DFT results

We ran evGW0@r²SCAN on Mg2AlNbO6 (space group Fm-3m) and found that its computed energy band gap is 3.33 eV.

We ran r²SCAN+D3(BJ) on CsCdTlF4 (space group I4mm) and found that its computed energy band gap is 4.50 eV.